When V substituting for Cu (site 2 of 2) in Cu3AsSe4 [I-42m] (6.67% V) is calculated with r2SCAN+SOC, the density of states within about 0.4 eV of the Fermi level is 0.365 states/eV per atom. When a neutral Cu-on-Zn antisite (next to 7 Cu, 1 Pt and 4 Zn) in PtCu5Zn6 [Immm] (36-atom cell) is calculated with r2SCAN (remark: doubtful: it relaxed to a cell whose proportions differ from the given one's by over 8%), the density of states within about 0.4 eV of the Fermi level is 0.263 states/eV per atom. When a neutral vacant indium site ($\mathrm{Va_{In}}$) (next to 3 N) in Ga$_3$In$_3$N$_4$As$_2$ [#8] (36-atom host supercell) is calculated with r2SCAN, the density of states within about 0.4 eV of the Fermi level is 0.088 states/eV per atom. When aluminum at the indium position ($\mathrm{Al_{In}}$) in In$_4$Ag$_3$Ba [#123] (dopant: Al, 6.25%) is calculated with HSE12s, the density of states within about 0.4 eV of the Fermi level is 0.402 states/eV per atom. When Sn$_2$Rh$_6$Ti$_3$Ge [#71] is calculated with HSE12, the density of states within about 0.4 eV of the Fermi level is 0.176 states/eV per atom and the energy of mixing from TiRh2Sn and TiRh2Ge in the I4/mmm structure is 5.770 meV/atom. When La$_5$Sb$_3$ [#193] is calculated with LAK, the density of states within about 0.4 eV of the Fermi level is 0.933 states/eV per atom. We ran HSE06 on a neutral vacant selenium site ($\mathrm{Va_{Se}}$) in HfSe [#194] (36-atom host supercell) and found that its density of states within about 0.4 eV of the Fermi level is 0.277 states/eV per atom. When InCu$_5$ [#189] is calculated with PBEsol, the density of states within about 0.4 eV of the Fermi level is 0.280 states/eV per atom. We ran HSE12s on Sc$_5$Se$_4$S [#71] and found that its density of states within about 0.4 eV of the Fermi level is 0.498 states/eV per atom. We ran r2SCAN on titanium at the plutonium position ($\mathrm{Ti_{Pu}}$) in cubic Laves phase Pt$_2$Pu (1-in-8 replacement) and found that its density of states within about 0.4 eV of the Fermi level is 1.248 states/eV per atom, its spin polarisation near the Fermi level is 59.98 %, its net spin moment of the cell is 38.15 μB and its largest spin moment on one atom is 5.050 μB. We ran r2SCAN on Ni substituting for Co in Co2In3 [P-3m1] (1 in 12) (remark: doubtful: the cells may differ in a second way, such as a distortion that only some of them made, so their differences needn't come from the stated change) and found that its density of states within about 0.4 eV of the Fermi level is 0.588 states/eV per atom, its spin polarisation near the Fermi level is -47.09 %, its net spin moment of the cell is 11.44 μB and its largest spin moment on one atom is 1.512 μB. We ran PBEsol on LaSn [P21/m] and found that its density of states within about 0.4 eV of the Fermi level is 0.793 states/eV per atom, its shear modulus (Hill average) is 32.52 GPa, its Young's modulus (Hill average) is 83.10 GPa, its Poisson's ratio (Hill average) is 0.278, its longitudinal speed of sound in a polycrystal is 3.909 km/s and its transverse speed of sound in a polycrystal is 2.169 km/s. When nickel at the gold position ($\mathrm{Ni_{Au}}$) (next to 6 Sb) in Au$_4$GeSb$_3$ [#221] (1-in-16 replacement) is calculated with r2SCAN, the density of states within about 0.4 eV of the Fermi level is 0.403 states/eV per atom. When tantalum at the zirconium position ($\mathrm{Ta_{Zr}}$) in Al$_3$PdZr$_2$ [#166] (1-in-8 replacement) is calculated with MS-PBEl, the density of states within about 0.4 eV of the Fermi level is 0.808 states/eV per atom. We ran HSE06 on a neutral Nb vacancy in NbNi2Sn [Fm-3m] (32-atom cell) (remark: doubtful) and found that its density of states within about 0.4 eV of the Fermi level is 0.323 states/eV per atom. When Re substituting for Ge in β-MoGe2 [I4/mmm] (1 in 18) is calculated with MS2, the density of states within about 0.4 eV of the Fermi level is 0.384 states/eV per atom. When iodine at the selenium position ($\mathrm{I_{Se}}$) in Sn$_2$Co$_3$Se$_2$ [#166] (1-in-8 replacement) is calculated with r2SCAN, the density of states within about 0.4 eV of the Fermi level is 0.470 states/eV per atom, the spin polarisation near the Fermi level is -11.57 %, the net spin moment of the cell is 11.41 μB and the largest spin moment on one atom is 1.272 μB. When Zr substituting for Ti in TiCuAl5 [R3m] (1 in 4) is calculated with HSEsol, the density of states within about 0.4 eV of the Fermi level is 0.450 states/eV per atom. When a neutral Pt-on-W antisite in WPt6In [P4/mmm] (32-atom cell) is calculated with r2SCAN, the density of states within about 0.4 eV of the Fermi level is 0.566 states/eV per atom. We ran r2SCAN+SOC on gallium at the boron position ($\mathrm{Ga_{B}}$) in Rh$_3$YB$_2$ [#191] (1-in-12 replacement) and found that its density of states within about 0.4 eV of the Fermi level is 0.356 states/eV per atom. We ran rVV10 on Sc substituting for Ta in TaS2 [R-3m] (8.33% Sc) (remark: doubtful: the cells may differ in a second way, such as a distortion that only some of them made, so their differences needn't come from the stated change) and found that its density of states within about 0.4 eV of the Fermi level is 0.345 states/eV per atom. When strontium at the vanadium position ($\mathrm{Sr_{V}}$) in B2 RuV [#221] (1-in-16 replacement) is calculated with MS-B86bl, the density of states within about 0.4 eV of the Fermi level is 1.275 states/eV per atom. When a neutral vacant aluminum site ($\mathrm{Va_{Al}}$) (next to 6 Al, 7 Cu and 1 Zr) in Al$_5$Cu$_7$Zr [#5] (26-atom host supercell) is calculated with HSE06, the density of states within about 0.4 eV of the Fermi level is 0.297 states/eV per atom. We ran r2SCAN on a neutral vacant molybdenum site ($\mathrm{Va_{Mo}}$) in RuMoNb$_2$ [#123] (32-atom host supercell) and found that its density of states within about 0.4 eV of the Fermi level is 0.521 states/eV per atom.